First-principles data

Formula, Symmetry, Case, Functional, Calculated widest gap near the Fermi level [eV], Calculated gap between filled and empty levels [eV]
KTlTeSe4, "Cm, monoclinic", "neutral Te antisite on the Se site (site 2 of 2), 28-site supercell", DFT-r2SCAN, 0.793, 0.793
LiZnBO3, P-1, "Ga substituting for B (site 2 of 2), 1 in 8", DFT-r2SCAN, 3.735, 3.735